Calculated properties

At the HSE06 level, Ga2SeS [C2/c] shows a calculated band gap of 1.89 eV.